First-principles data

RPBE//rev-vdW-DF2 gives Ir(cyclo[C(CH2CH2)CHCHCHCH])(1,3-cyclohexadiene) adsorbed on Ir(100) (chd: 1,3-cyclohexadiene) (remark: the same calculation in rev-vdW-DF2 missed its lab check; an adsorbate's ring lies on the surface, and has nearly left its metal; some starts fell apart, so it may be short-lived) an E_f [reference phases: Ir(s), CH4(g), H2(g)] of 14.03 eV.
HISS gives Ga on Si's site near the interface of amorphous SiO2 on amorphous InGaZnO4 (5.7 Å into the amorphous SiO2 from interface 2, at a site bonded to 4 O, Fermi level at the VBM of amorphous InGaZnO4, against α-Ga and Si) (remark: one site in one model; a hybrid's energy for a metal is a doubtful reference; not checked against measurements) a ΔHf (q = +1) of 4.52 eV, a ΔHf (q = 0) of 6.53 eV and a ΔHf (q = -1) of 7.77 eV.
HISS predicts that an interstitial O2 molecule in a-GaZnO with Ga:Zn = 1:1 (mean over sites beside voids, Fermi level at the conduction band minimum, against O2 gas) (remark: a learned potential made the glass; not checked against measurements, and a related check on crystals missed; without dispersion) has a charged-state formation energy (q = 0) of 0.89 eV, a charged-state formation energy (q = -1) of -0.50 eV and a charged-state formation energy (q = -2) of -1.84 eV.
HSE gives V_Al near the Al2O3/Al0.25Ga0.75N(0001) interface (0.8 Å into the Al0.25Ga0.75N from interface 1, the Ga face, (0001), of Al0.25Ga0.75N against Al2O3, at a site bonded to 3 N + 1 O, Fermi level at the VBM of Al0.25Ga0.75N, against fcc Al) (remark: one site in one model; includes a wider rearrangement of the stack; not converged with the cell's size; a hybrid's energy for a metal is a doubtful reference; not checked against measurements) a ΔHf (q = +2) of 5.27 eV and a ΔHf (q = +1) of 6.98 eV.
rev-vdW-DF2 gives SiH2CH3 adsorbed on Ru/Si-terminated CsCl-type RuSi(110) precovered with 6.2 CO per nm² (0.97 nm² cell) (remark: this method missed its lab check on clean surfaces) a formation energy E_f with respect to gaseous CH4, SiH4 and H2 of -0.90 eV and a coverage-induced change in adsorption energy from the clean surface (positive if weaker) of 0.26 eV.
r2SCAN+rVV10//rev-vdW-DF2 gives NH2NH adsorbed on Rh(111) precovered with 2.5 Me-amd per nm² (1.57 nm² cell, Me-amd: N,N'-dimethylacetamidinate) (remark: the same calculation in rev-vdW-DF2 missed its lab check on clean surfaces; the slab's lower magnetic state isn't used) a ΔE_form (ref. NH3(g) and H2(g)) of 0.67 eV.
HISS gives interstitial H near the interface of pseudomorphic Al0.5Ga0.5N on GaN(0001) (2.7 Å into the GaN from interface 1, the Ga face, (0001), of GaN against Al0.5Ga0.5N, bonded to 1 N at charge +1, bonded to 3 Ga at charge -1, Fermi level at the VBM of GaN, against H2 molecules) (remark: one site in one model; its depth differs with its charge; not checked against measurements) a ΔHf (q = -1) of 5.54 eV.
r²SCAN predicts that near-interface Si_Hf in an a-HfO2/a-InGaZn4O7 stack (2.5 Å into the amorphous HfO2 from interface 1, at a site bonded to 7 O, Fermi level at the VBM of amorphous InGaZn4O7, against Si and hcp Hf) (remark: one site in one model; includes a wider rearrangement of the stack; not converged with the cell's size; not checked against measurements) has a ΔHf (q = +2) of 1.81 eV, a ΔHf (q = +1) of 2.53 eV and a ΔHf (q = 0) of 3.08 eV.